First-principles data

formula  space group  system  theory  remark  result
ZrCuSiAs-type ZnLaAsO  -  Zn-site Cd (CdZn), substitution level 1/8  DFT-PBEsol  -  substitutional energy 0.37 eV
Zn$_{3}$TiZr$_{2}$  -  (101) slab, slab thickness ca. 12 Å, Miller indices {310} referred to the underlying cubic lattice  DFT-r2SCAN  -  work function 3.94 eV
Zr$_{3}$Hf$_{2}$C$_{2}$N$_{3}$  I4/mmm  (110) face, 4.6 Å thick film  PET-OMat-S (machine-learned potential)  -  specific surface energy 1.43 J m-2
CuNi$_{3}$Ti$_{2}$  P-3m1  neutral Cu vacancy (VCu), pure-element reservoirs, 36-atom supercell  DFT-HSE06  doubtful: it includes the strain energy of another functional's geometry  formation energy E$_{f}$ 1.85 eV
Al$_{4}$Cr  I4/m  -  DFT-r2SCAN  doubtful: it relaxed to a cell whose proportions differ from the given one's by over 8%  volume per atom 14.9 Å^3/atom
CoRhTi$_{4}$  P4/mmm  (110) face, 8.5 Å thick film  DFT-PBEsol  -  work function 4.14 eV
CaPdIn  P31m  neutral H interstitial, 27-atom cell, from the pure elements  WC  doubtful: it includes the strain energy of another functional's geometry  formation energy E$_{f}$ -0.39 eV
Ni$_{4}$Pt$_{7}$  P-1  -  MEAM (force field)  -  bulk modulus B 248 GPa
Cu3NiTe4  P-43m  -  revTPSS  -  density of states within about 0.4 eV of the Fermi energy 0.719 states/eV per atom
Al$_{3}$CrLa$_{2}$  P6$_{3}$/mmc  -  PBEsol+SOC  -  density of states within about 0.4 eV of the Fermi energy 0.751 states/eV per atom; largest local magnetic moment (spin contribution) 3.127 μ_B; maximum absolute site-resolved orbital moment m$_{orb}$ 0.049 μ_B
BaSiSe3  C2/m  Ga substituting for Si, 1 in 8  DFT (LDA)  doubtful: it includes the strain energy of another functional's geometry  substitutional energy 0.74 eV
NbS$_{3}$-I  P-1  Nb-site W (WNb) (site 2 of 2), substitution level 1/8  rVV10  -  substitutional energy 2.21 eV